DFT-LDA predicts that anatase TiO2 with 2 Ga for Ti and 2 Cl for O in 8 formula units (lowest arrangement found, stress-free, space group P21, the ideal anatase cell's axes a ≤ b) (remark: not checked against measurements; the anatase cell is probably only metastable) has a lattice constant a of 3.766 Å, a lattice constant b of 3.766 Å, a lattice constant c of 10.439 Å, a volume per formula unit of 36.91 Å³ and a largest deviation of a cell angle from 90° of 2.9 degrees.

r²SCAN ΔSCF on r²SCAN+rVV10 geometries predicts that a Cl atom (bonded to Ta; Cl-Ta 2.36 Å) of intact adsorbed TaCl5 on bare CoSi2(111), ending in a Si-Co-Si trilayer (coverage 0.91 per nm²) (remark: its lab check passed, but had no case like this; at best metastable, as a reacted form is lower; a charge-transfer final state, so the main line may lie higher) has a core-level Cl 2p3/2 binding energy (from the Fermi level, calibrated to one measured line) of 197.72 eV.

r²SCAN+rVV10 predicts that atomic Cl adsorbed on hydroxylated tetragonal SrTiO3(001), SrO-ended, with 3.3 OH that bridge two Sr and 3.3 lattice OH per nm² (coverage 0.83 per nm²) (remark: not checked against measurements; the real surface's reconstruction is left out; the surface is metastable, as it has a lower form; a bond of the surface opens) has an adsorption energy (negative if bound) of -1.86 eV and an adsorption energy (against half a free Cl2 molecule) of -0.55 eV.

rev-vdW-DF2//r²SCAN+rVV10 gives the reaction O-H* + HfCl4 → O-HfCl3* + HCl at a full inhibitor layer of hexanethiol (bound by HexSH + OH* → C6H13S* + H2O; 4.2 per nm²) on a-HfO2 (6.7 OH/nm²) (1.19 nm² supercell) (remark: not checked against measurements; from a constrained structure, not a true saddle; one patch of a glass that a learned potential made; the true top may be higher) a transition-state energy (relative to the separated reactants) of 0.66 eV, an activation barrier (from the adsorbed state) of 1.05 eV and a shift of the transition-state energy by the inhibitor (inhibited less uninhibited surface, each at its best site) of 1.97 eV.